Computed values

1. AlN, Y_Al-Y_Al, charge -1, spin 1/2, about Cs symmetry, nucleus: N with 3 Al at 1.82 to 1.86 Å and 1 Y at 2.17 Å, 2.17 Å from the atom with the most spin, mean of 2 alike: PBEsol on HSE06 geometries isotropic ¹⁴N hyperfine coupling a 16.0 MHz, axial ¹⁴N hyperfine coupling b (A∥ = a + 2b) 0.70 MHz, quadrupole coupling eQVzz/h of ¹⁴N -1.24 MHz, net spin on the atom (in its Voronoi cell) 0.030 electrons
2. GaN, point defect Nb_Ga, charge 0, spin 1, about C3v symmetry, nucleus: N with 4 Ga at 1.94 to 1.96 Å, 5.07 Å from the atom with the most spin, mean of 3 alike: PBEsol on HSE06 geometries isotropic ¹⁴N hyperfine coupling a 2.38 MHz, axial ¹⁴N hyperfine coupling b (A∥ = a + 2b) 0.10 MHz, quadrupole coupling eQVzz/h of ¹⁴N -0.01 MHz, net spin on the atom (in its Voronoi cell) 0.006 electrons
3. c-BN, Cu at the B position, charge 0, spin 1, about C2v symmetry, nucleus: N with 4 B at 1.54 to 1.57 Å, 3.93 Å from the atom with the most spin, mean of 4 alike: hybrid DFT (HSE06) isotropic ¹⁴N hyperfine coupling a 1.57 MHz, axial ¹⁴N hyperfine coupling b (A∥ = a + 2b) 0.50 MHz, quadrupole coupling eQVzz/h of ¹⁴N -0.27 MHz, field-gradient asymmetry η 0.11, net spin on the atom (in its Voronoi cell) 0.014 electrons, net s spin on the atom (in its PAW sphere) 0.001 electrons
4. Si2N2O (space group Cmc2_1), P_Si-P_Si, charge +1, spin 1/2, about C1 symmetry, nucleus: N with 1 P at 1.66 Å and 2 Si at 1.74 to 1.75 Å, 1.66 Å from the atom with the most spin: hybrid DFT (HSE06) (remark: this charge is never the stable one) isotropic ¹⁴N hyperfine coupling a 31.2 MHz, axial ¹⁴N hyperfine coupling b (A∥ = a + 2b) 5.97 MHz, quadrupole coupling eQVzz/h of ¹⁴N -2.80 MHz, field-gradient asymmetry η 0.63, net spin on the atom (in its Voronoi cell) 0.112 electrons, net s spin on the atom (in its PAW sphere) 0.011 electrons
5. beta-Si3N4, point defect Ag_Si, charge 0, spin 3/2, about Cs symmetry, nucleus: N with 2 Si at 1.67 to 1.68 Å and 1 Ag at 2.01 Å, 3.35 Å from the atom with the most spin, mean of 2 alike: r2SCAN on HSE06 geometries (remark: in a test radical the isotropic part was over 25% off the all-electron value) isotropic ¹⁴N hyperfine coupling a 8.73 MHz, axial ¹⁴N hyperfine coupling b (A∥ = a + 2b) 3.24 MHz